First-principles data

Formula & Case & Functional & Strain energy per atom [meV per atom] & Average in-plane stress (σxx + σyy)/2 (tensile > 0) [GPa] \\
\hline
stannite-type copper zinc tin selenide & -0.8% (001) biaxial strain & LDA & 0.690 & -0.607 \\